First-principles data

aqueous conversion of [TiOCl3(H2O)2]⁻ (distorted octahedral, singlet) to [TiOCl3]⁻ (tetrahedral, singlet), water gained or lost referenced to the liquid / r2SCAN-D4/SMD//B3LYP-D4 with no outer waters (remark: not checked against measurements) / standard-state Gibbs free energy change (25 °C) 2.1 kJ mol⁻¹
the aqueous conversion of [Ge(C6H4O2)(OH)2(H2O)] (trigonal bipyramidal, singlet, ligand bound by 2 phenolic O) to [Ge(C6H5O2)(OH)3] (tetrahedral, singlet, ligand bound by 1 phenolic O, protonated at phenolic O), balanced by liquid water; ligand, in any protonation state: catecholate / ωB97M-V/SMD//B3LYP-D4 with no outer waters (remark: not checked against measurements) / standard-state Gibbs free energy change (25 °C) 7.3 kJ mol⁻¹
the aqueous conversion of [Si(C6H4O2)2(OH)]⁻ (trigonal bipyramidal, singlet, ligand bound by 4 phenolic O) to [Si(C6H4O2)(C6H5O2)(OH)2]⁻ (trigonal bipyramidal, singlet, ligand bound by 3 phenolic O, protonated at phenolic O), balanced by liquid water; ligand, in any protonation state: catecholate / LC-ωPBE-D3(BJ)/SMD//B3LYP-D4 with no outer waters (remark: not checked against measurements) / standard-state Gibbs free energy change (25 °C) 31.6 kJ mol⁻¹
the aqueous conversion of [WO2(H3SiO4)(OH)(H2O)2] (distorted octahedral, singlet, ligand bound by 1 O, protonated at O ×3) to [WO2(H3SiO4)(OH)(H2O)] (trigonal bipyramidal, singlet, ligand bound by 1 O, protonated at O ×3), balanced by liquid water; ligand, in any protonation state: silicate / PBE0-D3(BJ)/SMD//B3LYP-D4 with no outer waters (remark: not checked against measurements) / standard-state Gibbs free energy change (25 °C) 8.5 kJ mol⁻¹